{"compound": "O vacancy with added F near the amorphous HfO2/amorphous In2O3 interface", "system": "depth in a-HfO2 = 0.0 Å, relative to interface 1", "method": "r²SCAN", "remark": "one site in one model; shallow levels aren't counted", "lowest-formation-energy charge state across the whole amorphous In2O3 band gap [e]": 1}